Within PET-OMAD-S+D3(BJ) (machine-learned potential), a free-standing 2D crystal of ordered Hf0.75Zr0.25S3 is found to have an energy of mixing from ZrS3 and HfS3 as such sheets of 0.068 meV/atom.
Within HSE03, a free-standing 2D crystal of ordered Hf0.5Zr0.5S3 (remark: doubtful: it includes the strain energy of another functional's geometry) is found to have an energy of mixing from ZrS3 and HfS3 as such sheets of -0.059 meV/atom.